First-principles data

r2SCAN meta-GGA gives Pd3Al2 (No. 194) an abs. cross section per particle volume (small sphere in water, 400–700 nm) of 17 μm²/μm³ and an abs. cross section per particle volume (small sphere in water, 700–1350 nm) of 4.6 μm²/μm³.

r2SCAN meta-GGA gives SrNi6As2 (No. 123) an abs. cross section per particle volume (small sphere in water, 400–700 nm) of 25 μm²/μm³ and an abs. cross section per particle volume (small sphere in water, 700–1350 nm) of 5.6 μm²/μm³.